Computed values

DFT-r2SCAN predicts that Al2O3 (Cm) has a net moment of 0.00 μB/atom.
r²SCAN+rVV10 gives NaSnS2 (sodium tin sulfide) (No. 166) a net moment of 0.00 μB/atom.